ωB97M-V/C-PCM//B3LYP-D4 run on aqueous cleavage of the Si-N bond of Si(OH)3-NHSiH3 (a cluster model of silicon nitride) by H2O2 (keeping its O-O bond), extra explicit waters: 3, etchant: 1 M, mechanism: associative (remark: this method missed its lab check) finished: ΔG of the reactant complex vs. separated reactants (25 °C) = 16.7 kJ/mol, Gibbs energy change from the separated reactants to the first intermediate (adduct) at 25 °C = 94.4 kJ/mol, ΔG(separated reactants → adduct Int2) at 25 °C = 20.6 kJ/mol, TS3 free energy vs. free reactants (Si-N bond rupture, 25 °C) = 33.2 kJ/mol, product-complex free energy at 25 °C, referenced to the free reactants = -3.2 kJ/mol
PW6B95-D3(BJ)//ωB97X-D3(BJ) run on vapor-phase reaction of Cu(acac)2 with AlH3 to form CuH(acac) and AlH2(acac), acac: acetylacetonate (remark: not checked against measurements; a far lower saddle may exist) finished: transition-state enthalpy at 298 K (relative to the separated reactants, doublet path, step 2 of 2) = -120.6 kJ/mol
optB88-vdW//rev-vdW-DF2 run on the reaction SiFI* → SiF* + I* on Si-terminated tetragonal WSi2(112) (remark: the same calculation in rev-vdW-DF2 missed its lab check; the saddle is mainly another motion than the bond's breaking) finished: reaction barrier measured from the adsorbed reactant = 0.08 eV
optB88-vdW//rev-vdW-DF2 run on reaction Ru(chd)(CO)3* → Ru(cyclo[CH2CHCHCHCHCH])(CO)3* + H* on Ru(0001) precovered with 7.5 CO per nm², 1.59 nm² cell, chd: 1,3-cyclohexadiene (remark: this method puts whole depositions too far uphill) finished: ΔrE for separately adsorbed species = 0.20 eV
harmonic transition-state theory on rev-vdW-DF2 run on surface reaction CHCHCO(ads) + O(ads) → CCHCO(ads) + OH(ads) on Co(0001) (remark: this method missed its lab check on barriers) finished: log₁₀(k1/s⁻¹), forward step, per site with θ = 1 for each adsorbed reactant, T = 200 °C = 1.2, log₁₀(k1/s⁻¹), forward step, per site with θ = 1 for each adsorbed reactant, T = 300 °C = 3.3, log₁₀(k1/s⁻¹), forward step, per site with θ = 1 for each adsorbed reactant, T = 400 °C = 4.8, lg(k_rev/s⁻¹) at 300 °C, site-normalised, unit coverages = 6.0
ωB97X-D3(BJ) run on gaseous BiI2⁺, singlet, cation of: bismuth diiodide finished: net Hirshfeld charge on the Bi atom = 0.73 e, Hirshfeld atomic charge of each I = 0.13 e
DFT-r2SCAN run on additional N atom in a-WN, single supercell, lowest-energy position, d(W) = 2.00, 2.05, 2.06, 2.15 Å (remark: a learned potential made the glass) finished: N vibrational frequency (frozen host, lowest of three modes) = 457 1/cm, rigid-host ν_vib(N) for the middle of the three modes = 539 1/cm, nitrogen vibrational wavenumber in the fixed host (highest of three modes) = 750 1/cm
a collision-limit estimate on ωB97M-V//PBE0-D3(BJ) run on gas-phase reaction Ta(NEt)F3 → Ta(NEt)F2 + F (remark: not checked against measurements) finished: log10 k∞ (s⁻¹), upper bound, 200 °C = -51.0, log10 k∞ (s⁻¹), upper bound, 300 °C = -39.0, log10 k∞ (s⁻¹), upper bound, 400 °C = -30.7
DFT-HSE06 run on alpha-aluminum(III) oxide, Ge_Al defect, charge -2, spin 1/2, about C3 symmetry, nucleus: O with 3 Al at 1.80 to 1.88 Å and 1 Ge at 2.05 Å, 2.05 Å from the atom with the most spin, mean of 3 alike (remark: this charge is never the stable one) finished: PAW-sphere p spin population of the atom = 0.007 electrons
PBE0-D3(BJ)//ωB97X-D3(BJ) run on gas-phase ion-pair formation e⁻ + NEt → CH3CHN⁺ (rearranged) + H⁻ + e⁻, parent molecule: ethylnitrene (remark: not checked against measurements) finished: 0 K thermochemical threshold energy = 7.29 eV
DFT (LDA) run on parallel-stacked bilayer InSe switched from AbbA BccB to AbbA CaaC by interlayer sliding, -1% in-plane biaxial strain, sites labeled bottom to top, uppercase for anions and lowercase for cations (remark: not checked against measurements; the LDA lacks long-range dispersion) finished: interlayer cohesive energy = 10.05 meV Å⁻²
r²SCAN on HSE06 geometries run on 4H-carborundum [#186], Cu_Si defect, 4H polytype, charge -2, spin 1/2, on the hexagonal site of Si, about Cs symmetry, nucleus: Si with 4 C at 1.81 to 1.91 Å, 3.06 Å from the atom with the most spin, mean of 2 alike finished: site spin magnetisation (Voronoi-cell integration) = 0.004 electrons
DFT-r2SCAN run on β-Ga2O3 (space group C2/m) doped with 1.6×10²¹ cm⁻³ W (4.17% substitution on the Ga sublattice), charge-neutral periodic doping, site bonded to 6 oxygen atoms, cell fixed to the undoped r2SCAN lattice, dopant site symmetry m, no spin-orbit interaction (remark: not checked against measurements; dopant states pin the Fermi level, so the carrier count is an estimate) finished: mean energy of the minority-spin W d level in the conduction band (above the valence band edge) = 5.82 eV, bottom of the minority-spin W d level in the conduction band (above the valence band edge) = 5.33 eV, top of the minority-spin W d level in the conduction band (above the valence band edge) = 6.31 eV, filling fraction of the minority-spin W d level resonant with the conduction band = 0.0 %, share on W of the minority-spin W d level in the conduction band = 61 %
DFT-HSE06 run on polar orthorhombic Hf0.5Zr0.5O2 whose cation sites are 6.25% Al and 6.25% Y, with 3.12% of the O sites vacant to compensate, σ = 0, Hf14Zr14Al2Y2O62 SQS (one configuration), monodomain, direction 1 = longest axis, direction 3 = +P defined from the fluorite structure (remark: not checked against measurements) finished: thin-film piezoelectric coefficient d33,f along c, substrate-clamped = -4.73 pm/V
DFT-r2SCAN run on amorphous InGaZnO4 of low density (4.75 g/cm³), O atom (neighbours Ga at 1.86 Å (which has 3 O), Zn at 1.95 Å (4 O), In at 2.16 Å (5 O); 2.8 Å from the defect) at an O vacancy holding two H (charge 0; as two H on metals; the missing O was bonded to 2 In, 1 Ga and 1 Zn; nearest metals Zn at 2.0 Å, Ga at 2.4 Å, In at 2.5 Å, In at 2.5 Å and Ga at 3.3 Å) (remark: such values missed their lab check; a learned potential made the glass; the sign means little, as η is near 1) finished: oxygen-17 quadrupolar coupling C_Q = 2.45 MHz, quadrupolar asymmetry parameter ηQ = 1
DFT-HSE06 run on O vacancy next to 2 substitutional N on 2 neighboring O sites, near the interface of amorphous HfO2 on amorphous In3GaZn2O8, 0.5 Å into the a-In3GaZn2O8 from interface 1 (remark: one site in one model; the defect moves or rebonds away from this site) finished: M_tot (spin) for charge state +2 = 0.00 μB
unimolecular rate theory on ωB97M(2)//PBE0-D3(BJ) run on gaseous CuF, 10 Pa in 100 Pa of N2 (remark: the same calculation in ωB97M-V missed its lab check on main-group rates) finished: upper-limit log10 k_tot (k_tot in s⁻¹), single-step unimolecular dissociation, all channels, 100 °C = -49.9, upper-limit log10 k_tot (k_tot in s⁻¹), single-step unimolecular dissociation, all channels, 200 °C = -37.9, upper-limit log10 k_tot (k_tot in s⁻¹), single-step unimolecular dissociation, all channels, 300 °C = -30.1, upper-limit log10 k_tot (k_tot in s⁻¹), single-step unimolecular dissociation, all channels, 400 °C = -24.7
r²SCAN+rVV10 run on hydroxylated m-HfO2(-111) surface (OH coverage: 2.3 nm⁻² terminal, 2.3 nm⁻² bridging), band of the O-H stretch of hydrogen-bonded OH bonded to two Hf (one mode per cell) at the reacting site after the step O-H* + HfBr4 → O-HfBr3* + HBr, 1.3 nm² per periodic cell (remark: the product may have lower forms) finished: mean length of the bonds involved in the stretch = 1.000 Å, longitudinal interatomic force constant (Cartesian IFC) of the bond = 32.9 eV/Å², HB length (H...O) = 1.72 Å
TASK run on B2 IrAl (remark: not checked against measurements) finished: resistivity–mean free path product, constant-λ approximation = 24.2 ×10⁻¹⁶ Ω m²
PBEsol on HSE06 geometries run on bixbyite In2O3 [Ia-3], Co on In's site, charge +1, spin 1/2, on the In site with 6 O at a mean 2.18 Å, about S6 symmetry, nucleus: In with 6 O at 2.17 to 2.21 Å, 5.07 Å from the atom with the most spin, mean of 6 alike finished: NQCC of ¹¹⁵In = 151 MHz, site spin magnetisation (Voronoi-cell integration) = 0.000 electrons
ωB97M-V/SMD//B3LYP-D4 run on aqueous-phase Si–N bond cleavage by H2O in the silicon nitride model cluster Si(OH)3-N(SiH3)2, pure water, 3 explicit water molecules added, direct adduct-free alternative to the lowest pathway identified (remark: this method missed its lab check; ωB97M-V's Si-N barriers are far below those from measured etch rates) finished: Gibbs energy of activation at 25 °C taken as the largest increase from the reactants or any preceding minimum = 110.6 kJ/mol
PBEsol ΔSCF on HSE06 geometries run on HfO2 on In-terminated InP(001), Hf atom (bonded to 7 O at 2.05 to 2.23 Å; 1.8 Å into the amorphous HfO2 from the interface) in a stack (remark: atoms' shifts narrowly missed their lab check; one small model of the interface; the frozen core made Hf's shifts 21% too large in test molecules) finished: Hf 4f binding energy shift relative to the average inside the amorphous HfO2 = -0.26 eV, initial-state component of the hafnium 4f chemical shift from the mean peak position inside the amorphous HfO2 = -0.17 eV, Hf 4f binding-energy shift due to final-state effects (reference: average line inside the amorphous HfO2 film) = -0.09 eV
ωB97M-V/SMD//B3LYP-D4 with no outer waters run on dication [Hg(C2H3N3)(H2O)5]²⁺ in water, octahedral, singlet, ligand bound by 1 ring N, protonated at ring N; ligand, in any protonation state: 1,2,4-triazole finished: Hg–ligand Wiberg bond order (ring N donor) = 0.30, lowest Hg–O(H2O) WBI = 0.06, maximum mercury–water bond order (Wiberg) = 0.17
RPBE ΔSCF on r²SCAN+rVV10 geometries run on bare Rh(111) slab, O atom (bonded to C) of intact adsorbed COS, 1.01 nm⁻² coverage (remark: its lab check passed, but had no case like this; at best metastable, as a reacted form is lower) finished: O 1s BE (vs. EF, one-point calibration to experiment) = 532.50 eV